Compound & Case & Functional & Result \\
\hline
gas-phase protolysis Ir(MeCp)(cod) + HCOOH → Ir(HCOO)(cod) + MeCpH & MeCpH: 1-methylcyclopentadiene, cod: 1,5-cyclooctadiene & ωB97X-D3(BJ) & activation entropy at 298 K and 1 bar (from separated reactants, singlet path) -175.0 J/(mol K); zero-point contribution to the activation enthalpy (from separated reactants, singlet path) -10.9 kJ/mol \\
gas-phase ligand exchange MoH2Cp2 + Al(CH3)2Cl → MoHCp2Cl + AlH(CH3)2 & - & ωB97X-D3(BJ) & activation entropy at 298 K and 1 bar (from separated reactants, singlet path) -187.8 J/(mol K); zero-point contribution to the activation enthalpy (from separated reactants, singlet path) 1.2 kJ/mol \\
O-transfer channel of the gas-phase MoO$_2$Cl$_2$ + CO reaction leading to MoOCl$_2$ + CO$_2$ & - & ωB97X-D3(BJ) & activation entropy at 298 K and 1 bar (from separated reactants, triplet path) -123.8 J/(mol K); zero-point contribution to the activation enthalpy (from separated reactants, triplet path) 0.9 kJ/mol \\
gas-phase reaction HfCpCl3 + Si(OH)2(OSiH3)2 → Hf(OSi(OH)(OSiH3)2)CpCl2 + HCl & second reactant: a molecular model of a geminal silanol; surface modeled: silica & ωB97X-D3(BJ) & activation entropy at 298 K and 1 bar (from separated reactants, singlet path) -227.6 J/(mol K); zero-point contribution to the activation enthalpy (from separated reactants, singlet path) -5.6 kJ/mol \\
gas-phase protolysis Ir(acac)(cod) + N2H4 → Ir(NH2NH)(cod) + Hacac & Hacac: acetylacetone (enol), acac: acetylacetonate, cod: 1,5-cyclooctadiene & ωB97X-D3(BJ) & activation entropy at 298 K and 1 bar (from separated reactants, singlet path) -169.7 J/(mol K); zero-point contribution to the activation enthalpy (from separated reactants, singlet path) -0.5 kJ/mol \\
gas-phase ligand exchange Cu(iPr-amd) + SiH2Cl2 → CuCl + SiH2ClN(C(CH3)(NCH(CH3)2))(CH(CH3)2) & iPr-amd: N,N'-diisopropylacetamidinate & ωB97X-D3(BJ) & activation entropy at 298 K and 1 bar (from separated reactants, singlet path) -199.2 J/(mol K); zero-point contribution to the activation enthalpy (from separated reactants, singlet path) 6.4 kJ/mol \\
gas-phase abstraction Cu(acac)2 + OH → Cu(CH3C(O)CHC(CH2)O)(acac) + H2O & acac: acetylacetonate & ωB97X-D3(BJ) & activation entropy at 298 K and 1 bar (from separated reactants, triplet path) -132.9 J/(mol K); zero-point contribution to the activation enthalpy (from separated reactants, triplet path) -5.3 kJ/mol \\
gas-phase reaction HF + cyclo[OSiH2OSiH2OSiH2OSiH2] → HOSiH2OSiH2OSiH2OSiH2F & second reactant: a molecular model of a siloxane ring of four Si; surface modeled: silica & ωB97X-D3(BJ) & activation entropy at 298 K and 1 bar (from separated reactants, singlet path) -143.9 J/(mol K); zero-point contribution to the activation enthalpy (from separated reactants, singlet path) 3.2 kJ/mol \\